orthorhombic SrScCuSeTe$_{2}$ [Cmcm] by HSE06 -> theoretical maximum gap around the Fermi energy 0.933 eV, theoretical HOMO-LUMO gap 0.933 eV